{"formula": "amorphous InGaZnO4 (cooled at 270 K/ps)", "case": "O atom (bonded to 1 Ga and 3 Zn; 3.46 Å from the defect) at interstitial H (charge -1; as a hydroxyl; nearest metals Zn at 2.5 Å, In at 2.5 Å, In at 2.7 Å, Zn at 2.7 Å and Zn at 2.8 Å)", "xc": "HSE06 on r²SCAN geometries", "remark": "such values missed their lab check; a learned potential made the glass; the structure isn't a minimum in HSE06; it may ionize in a larger cell; metals trap two of the electrons, and in HSE06 such forms are almost never as stable as charge +1; includes a lasting rearrangement of the glass", "quadrupole coupling C_Q of ¹⁷O [MHz]": -2.99}